Computed values

Within PET-MAD-S 1.6 (machine-learned potential), Li2TlAsS4 [I-42m, No. 121] is found to have a bulk modulus B0 of 31 GPa. Within WC, Ti2VCu [P4_2/mmc, No. 131] is found to have a density of electronic states g(E) within roughly 0.2 eV on either side of the Fermi level of 0.906 states/eV per atom. Within hybrid DFT (HSE06), Sr2AgCuAs2 [P-6m2] is found to have a CBM effective mass of 0.06 m₀. Within GFN1-xTB (tight binding), GeBi2SeTe3 [R3m] (+3.6% biaxial strain in the (11-20) plane) is found to have an atomic volume of 28.4 Å^3/atom. Within SevenNet-0 (machine-learned potential), MgSb2 [I4_122, No. 98] is found to have an atomic volume of 31.5 Å^3/atom. Mg7S2Se3Te2 [R3m, No. 160] was studied in PET-OMAD-S (machine-learned potential), where its atomic volume equals 26.9 Å^3/atom. Within MACE-MPA-0 (machine-learned potential), Sc6Bi2SbS3 [C2/m, No. 12] (+1.6% uniaxial strain along [010]) (remark: without LO-TO splitting) is found to have a highest-frequency Γ mode without LO–TO splitting of 282 1/cm. KFeO3 [R3, No. 146] was studied in DFT (PBEsol), where its lowest optical phonon frequency at Γ (imaginary shown as negative) equals 139.3 1/cm. Ba4ZnO5 [I4, No. 79] was studied in AK13, where its one-third of the trace of the high-frequency dielectric tensor equals 3.866, its orientationally averaged refractive index in the long-wavelength limit equals 1.966 and its extraordinary minus ordinary refractive index equals -0.092. Fe7Pd [R-3m, No. 166] was studied in DFT (LDA), where its magnetic moment per atom equals 2.22 μB per atom. Within DFT (PBEsol), ordered Lu2Se2.5S0.5 [P-1, No. 2] is found to have a bulk modulus B0 of 52 GPa. Within DFT (r2SCAN), Zr3CdC [Pm-3m, No. 221] is found to have a ΔHf of -0.55 eV/atom. palladium(IV) fluoride [Fdd2, No. 43] was studied in HISS, where its computed band gap equals 3.98 eV. Within PET-MAD-S 1.6 (machine-learned potential), RbIrS2 [R-3m, No. 166] is found to have an elastic stiffness c44 of 37.29 GPa, a Poisson's ratio (Voigt–Reuss–Hill average) of 0.261, an isotropic aggregate VP of 4.390 km s⁻¹, an aggregate shear-wave velocity VS of 2.498 km s⁻¹ and an elastic-constant Debye temperature TD of 299.1 K. Within optB88-vdW, Cu4Ag4Ge [I4/mmm, No. 139] (remark: doubtful: it includes the strain energy of another functional's geometry) is found to have a ΔHf of 0.12 eV/atom. Within DFT (PBEsol), In5AlAs3P3 [P3m1] is found to have an atomic volume of 25.8 Å^3/atom.